DFT results

CuMg2AlSe4 in I-42m
functional: r2SCAN meta-GGA
electronic contribution to the dielectric constant: 5.40
lattice contribution to the static dielectric constant: 2.25
refractive index n: 2.32
birefringence Δn: 0.065
reflectivity below the band gap: 0.159
clamped-ion polarisability: 27.1 Å³ per formula unit

monoclinic BBaLiO₃ in P2₁/c, #14
functional: HSE06 hybrid DFT
electronic contribution to the dielectric constant: 2.94
refractive index n: 1.72
birefringence Δn: 0.081
reflectivity below the band gap: 0.069
clamped-ion polarisability: 7.10 Å³ per formula unit

cubic Li₂MgSi (lithium magnesium silicide) in P-43m, #215
functional: r2SCAN meta-GGA
electronic contribution to the dielectric constant: 14.6
lattice contribution to the static dielectric constant: 12.2
refractive index n: 3.82
birefringence Δn: 0.000
reflectivity below the band gap: 0.342
clamped-ion polarisability: 12.5 Å³ per formula unit

monoclinic GaTaO₄ (gallium tantalum oxide) in C2/m, #12
functional: r2SCAN meta-GGA
electronic contribution to the dielectric constant: 3.95
lattice contribution to the static dielectric constant: 9.26
refractive index n: 1.99
birefringence Δn: 0.084
reflectivity below the band gap: 0.109
clamped-ion polarisability: 8.82 Å³ per formula unit

tetragonal BaY₂PdO₅ (barium yttrium palladium oxide) in P4/mbm, #127
functional: r2SCAN meta-GGA
electronic contribution to the dielectric constant: 5.05
lattice contribution to the static dielectric constant: 18.3
refractive index n: 2.25
birefringence Δn: 0.128
reflectivity below the band gap: 0.148
clamped-ion polarisability: 17.1 Å³ per formula unit

orthorhombic NH₄NiPO₄·H₂O in Pmn2₁, #31
functional: r2SCAN+U+rVV10 and HSE06
electronic contribution to the dielectric constant: 2.66
refractive index n: 1.63
birefringence Δn: 0.053
reflectivity below the band gap: 0.057
clamped-ion polarisability: 9.66 Å³ per formula unit
frequency of the highest polar LO mode: 3584 1/cm

monoclinic BaLuFe₄O₇ (barium lutetium iron oxide) in P2₁, #4
functional: HSE06 hybrid DFT
electronic contribution to the dielectric constant: 4.45
refractive index n: 2.11
birefringence Δn: 0.053
reflectivity below the band gap: 0.127
clamped-ion polarisability: 22.7 Å³ per formula unit

Ba2SnVO6 in I4/mmm
functional: HSE06 hybrid DFT
electronic contribution to the dielectric constant: 4.77
refractive index n: 2.18
birefringence Δn: 0.085
reflectivity below the band gap: 0.138
clamped-ion polarisability: 17.6 Å³ per formula unit